h-BN, C–N defect pair (C_B–N_B), at the measured lattice, charge 0, spin 1/2, about C1 symmetry, nucleus: B with 3 N at 1.43 to 1.44 Å, 2.42 Å from the atom with the most spin, the higher in isotropic coupling's size of 2 such by HSE06 hybrid DFT => e²qQ/h for ¹¹B 3.62 MHz, η_EFG 0.05, atomic spin population (Voronoi partitioning) 0.017 electrons, s contribution to the site's PAW-sphere spin magnetisation 0.004 electrons, p-projected spin magnetization within the atom's PAW sphere 0.011 electrons